- triclinic V₉O₁₇ (space group No. 2): r2SCAN+SOC (remark: doubtful: the cells may differ in a second way, such as a distortion that only some of them made, so their differences needn't come from the stated change) density of states within about 0.4 eV of the Fermi level 0.393 states/eV per atom, largest spin moment on one atom 1.454 μB
- tetragonal YCr₄C₄ (space group No. 87): DFT-PBEsol formation energy -0.27 eV per atom
- monoclinic NiAg₅In₄ (space group No. 12): DFT-r2SCAN formation energy 0.01 eV per atom
- tetragonal CrMg₃ (space group No. 139): DFT-HSE06 density of states within about 0.2 eV of the Fermi level 0.361 states/eV per atom, spin polarisation near the Fermi level -13.40 %, largest spin moment on one atom 4.376 μB
- stannite Cu₂CdSnS₄ (space group No. 121): DFT-HSE06 theoretical smallest direct gap 1.055 eV; vs experiment: band gap = 1.29 eV (stannite, direct)
- cubic Ti₂CrRu (space group No. 225): DFT-r2SCAN density of states within about 0.2 eV of the Fermi level 0.785 states/eV per atom, mean Fermi velocity 3.507 10⁵ m/s, spin polarisation near the Fermi level -76.91 %, largest spin moment on one atom 2.578 μB
- PbMg4S3Se2 (space group I4mm): r2SCAN-L electron effective mass 0.37 electron masses
- triclinic FeCo₂NiPd (space group No. 2), P1̄-type order, 80% pairs of dissimilar atoms: PET-OMat-S (machine-learned potential) volume 12.0 Å³ per atom